First-principles data

| Crystal | Symmetry | Method | Result |
|---|---|---|---|
| La2PdAu3 | Pmm2 | r2SCAN | interband imaginary permittivity ε″ at 0.5 eV 42; interband imaginary permittivity ε″ at 0.75 eV 34; interband imaginary permittivity ε″ at 1 eV 27; interband imaginary permittivity ε″ at 1.25 eV 21; interband imaginary permittivity ε″ at 1.5 eV 17; interband imaginary permittivity ε″ at 2 eV 7.6 |
| Ba4SnI4 | C2/m | r²SCAN+rVV10 | number of electrons in occupied 5p states per Ba atom 6.0; Ba 5p-band center vs. VBM (occupied states) -14.43 eV; number of electrons in occupied 5s states per Sn atom 1.7; Sn 5s-band center vs. VBM (occupied states) -5.99 eV; number of electrons in occupied 5p states per Sn atom 4.6; Sn 5p-band center vs. VBM (occupied states) -0.54 eV |
| NaLaTc2O8 | I-4 | r2SCAN | sodium electric field gradient (Vzz) 0.021 ×10²¹ V/m²; (Vxx − Vyy)/Vzz at the Na site 0.00; Na NQCC (absolute value) 0.053 MHz; Na NQR frequency ν_NQR (highest line) 0.026 MHz; lanthanum electric field gradient (Vzz) -3.27 ×10²¹ V/m²; (Vxx − Vyy)/Vzz at the La site 0.00 |
| Ba4Zn2Ga3 | C2/m | r2SCAN | number of electrons in occupied 5p states per Ba atom 6.0; EF-referenced center of mass of the occupied Ba 5p partial DOS -14.22 eV; number of electrons in occupied 3d states per Zn atom 10; EF-referenced center of mass of the occupied Zn 3d partial DOS -7.32 eV; number of electrons in occupied 4s states per Ga atom 1.5; EF-referenced center of mass of the occupied Ga 4s partial DOS -5.90 eV |
| NaTlBaO3 | C2/c | r2SCAN | energy separation between the two highest valence bands 0.14 eV |
| Sr2PtIrN2 | Pmmm | r2SCAN | second-order elastic constant C44 37.2 GPa; second-order elastic constant C55 32.8 GPa; second-order elastic constant C66 27.0 GPa |
| MoRhPt | I4mm | r2SCAN | Fermi-level DOS including spin-orbit effects 0.72 per eV per atom |
| CsUOBr4 | C2/m | r²SCAN+rVV10 | electron band mass 15.00 m_e |
| LaPd5Sb2 | Immm | r2SCAN | hyperbolic bandwidth 0.00 eV; average interband dielectric loss factor ε″ over the 800–2500 nm band 38 |
| TlCuNpTe3 | Cmcm | r²SCAN+rVV10 | spacing between the uppermost valence band and the next one of like spin 0.00 eV |
| RbNaHfBr6 | P-31c | r²SCAN+rVV10 | convex hull distance ΔE_hull 45 meV/atom; energy of cohesion 3.68 eV atom⁻¹; crystallographic density Dx 3.96 g cm⁻³; ΔHf (incl. SOC) -1.726 eV atom⁻¹ |
| Mn5Rh | Cmmm | r2SCAN | interband imaginary permittivity ε″ at 0.5 eV 24; interband imaginary permittivity ε″ at 0.75 eV 27; interband imaginary permittivity ε″ at 1 eV 29; interband imaginary permittivity ε″ at 1.25 eV 28; interband imaginary permittivity ε″ at 1.5 eV 27; interband imaginary permittivity ε″ at 2 eV 25 |